Simulation summary

Task: estimate the r2SCAN result for SrZr4SbN2 (Cmcm).
Answer: shear modulus μ 51 GPa and Young's modulus E 131 GPa

Task: estimate the r2SCAN result for Ir$_2$RuB$_2$ (20$\bar{2}$1) (No. 194).
Answer: electron work function 5.1 eV

Q: What does r2SCAN give for RbCr3O5 (C2/m)?
A: The calculated bandgap energy is 2.2 eV.

Task: estimate the r2SCAN result for Ti$_3$N (10$\bar{1}$3) (No. 194).
Answer: electron work function 4.1 eV